According to r2SCAN+U, NaPb2PuCl8 (P2/m) has an atomic volume of 31.0 Å³/atom. According to r2SCAN+rVV10, TlPbPmBr$_{6}$ (P-31c) has an atomic volume of 37.8 Å³/atom. At the DFT (r2SCAN) level, CuTa4S8 (F-43m) shows an atomic volume of 18.7 Å³/atom. At the DFT (r2SCAN) level, Hf2NbSn (P4/mmm) shows an atomic volume of 20.4 Å³/atom. According to r2SCAN+rVV10, Fr2CuAmBr6 (Fm-3m) has an atomic volume of 33.5 Å³/atom. According to DFT (r2SCAN), Y$_{2}$Pt$_{9}$Sb (P4/mmm) has an atomic volume of 17.0 Å³/atom. At the DFT (r2SCAN) level, SrYF$_{5}$ (P4/mmm) shows an atomic volume of 13.0 Å³/atom. According to DFT (r2SCAN), HfRhCuSn (F-43m) has an atomic volume of 16.5 Å³/atom.